Task: estimate the hybrid DFT (HSE06) result for BaPb3S4 (space group Pm-3m).
Answer: calculated band gap 1.08 eV

In the lab, WO3 (P21/c) shows a band gap of 2.6 eV (bulk).
Q: What does hybrid DFT (HSE06) give for WO₃ (space group R3c, rhombohedral)?
A: The calculated band gap is 3.45 eV.

Q: What does hybrid DFT (HSE06) give for RaPoO₃ (space group R3c, rhombohedral)?
A: The calculated band gap is 3.02 eV.

Task: estimate the r²SCAN+D4 result for LuO(OH)·H₂O (space group P2₁, monoclinic).
Answer: calculated band gap 4.45 eV

Q: What does GW (G₀W₀@r²SCAN) give for Li₃TiS₃I (space group Pm, monoclinic)?
A: The calculated band gap is 2.21 eV.

Task: estimate the DFT (PBEsol) result for Sc₂RuPd (space group Fm-3m, cubic).
Answer: calculated band gap 0.00 eV

Task: estimate the hybrid DFT (HSE06) result for BiSbTeS₂ (space group Pnma, orthorhombic).
Answer: calculated band gap 1.62 eV

Task: estimate the DFT (r2SCAN) result for BaAu2O2 (space group I41/amd).
Answer: calculated band gap 2.01 eV

Task: estimate the hybrid DFT (HSE06) result for Zn₆Ge₃Se₅S₇ (space group P222₁, orthorhombic).
Answer: calculated band gap 2.48 eV

Q: What does hybrid DFT (HSE06) give for Si₂TeS₃ (space group C2, monoclinic)?
A: The calculated band gap is 3.06 eV.

Q: What does vdW-DF3-opt2 give for GeAsTe (space group R-3m, rhombohedral)?
A: The calculated band gap is 0.00 eV.

Q: What does DFT (r2SCAN) give for Ba₂Sr₂Tl (space group I4/mmm, tetragonal)?
A: The calculated band gap is 0.00 eV.